At the r2SCAN+rVV10 level, a Sn atom (in Br3Sn; bonded to 3 Br, and to 2 O of the surface) of the adsorbed product of the step O-H* + SnBr4 → O-SnBr3* + HBr on hydroxylated wurtzite ZnO(0001), with 5.6 bridging OH per nm² (coverage 0.92 per nm²) (remark: the slab has an unscreened polarization field; the product may have lower forms) shows a shortest Sn–Br bond length of 2.46 angstrom, a maximum Sn–Br bond length of 2.80 angstrom, a closest Sn–O contact distance to the surface of 1.90 angstrom, a longest Sn–O(surf) bond length of 2.00 angstrom and a height above the topmost non-hydrogen atom of the adsorbate-free surface of 1.5 angstrom.